r2SCAN+rVV10 predicts that C3H3AgN2O3S (P21/c, No. 14) has a mean Bader basin volume V_Bader of Ag of 21.3 Å^3, a mean Bader basin volume V_Bader of C of 9.6 Å^3, a mean Bader basin volume V_Bader of O of 15.6 Å^3, a mean Bader basin volume V_Bader of N of 11.7 Å^3, a mean Bader basin volume V_Bader of H of 4.2 Å^3 and a mean Bader basin volume V_Bader of S of 4.9 Å^3.
DFT-r2SCAN gives LiLuF4 (I41/a) a B/G of 2.61, a vl of 4.75 km/s, a transverse speed of sound of 2.39 km/s, a Debye sound velocity vD of 2.68 km/s, a Debye characteristic temperature of 354 K and a κ_min of 1.0 W m-1 K-1.
r2SCAN+rVV10 predicts that C10H12N8S2Zn (C2/c) has a G of 3.8 GPa, a Young's modulus of 10.5 GPa, a transverse contraction ratio of 0.36, a density of 1.62 g/cc, an inverse volume compressibility of 10.4 GPa and a universal anisotropy index A^U of 3.0.
DFT-r2SCAN predicts that V12FeGa3 (Pmmm, No. 47) has a per-atom electron population of the occupied Ga(4p) states of 2.7 and an occupied Ga 4p band centre relative to EF of -2.93 eV.